ordered In0.5Ga0.5 [P-6m2, #187] by PBEsol → cell volume per atom 22.1 Å3/atom
CoPt2NiSi2 [R3m], +1.5% biaxial strain in the (0001) plane by r2SCAN (remark: without LO-TO splitting) → maximum zone-center phonon frequency (no LO-TO splitting) 375 1/cm
Ga2SeS [P2/m] by RS-DDH → calculated energy gap 2.30 eV
Ga6P2As3Sb [P-4m2, #115] by r2SCAN+D3(BJ)-ATM+SOC → calculated energy gap 0.83 eV
La2OCl [R-3m, #166] by HSE03+SOC → calculated energy gap 0.00 eV
ZrNiGe [P4/nmm, #129] by PBEsol → cell volume per atom 15.5 Å3/atom
Tl3BiS4 [I4/mmm, #139] by PBEsol → C33 71.39 GPa, C44 12.64 GPa, Voigt-Reuss-Hill Poisson ratio ν_VRH 0.356, polycrystalline longitudinal sound velocity 3.089 km/s, transverse sound velocity v_t of the polycrystalline aggregate 1.460 km/s, Debye characteristic temperature from elastic data 168.5 K
BaCaPI [R3m, #160] by r2SCAN → E_f -1.70 eV atom⁻¹
Sc4PdNi2Cu [R-3m, #166], under biaxial strain of +0.5% in the (10-10) plane by GAM → DOS within ~0.2 eV of E_F 0.757 states/eV per atom, energy relative to the unstrained structure 0.332 meV atom⁻¹, half-trace of the in-plane stress tensor (compression negative) 0.823 GPa
KLiSe [P-6m2, #187] by PET-MAD-S 1.6+D3(BJ) (machine-learned potential) → C44 13.82 GPa, Voigt-Reuss-Hill Poisson ratio ν_VRH 0.207, polycrystalline longitudinal sound velocity 4.279 km/s, transverse sound velocity v_t of the polycrystalline aggregate 2.601 km/s, Debye characteristic temperature from elastic data 291.6 K
Si5C [P-6m2], -3% uniaxial strain along [1-100], other dimensions held by MVS → DOS within ~0.4 eV of E_F 0.101 states/eV per atom
RuPd2NiGe2 [P-4m2, #115], [001] axis strained by +1.5%, remaining dimensions unchanged by HSE06 → calculated energy gap 0.00 eV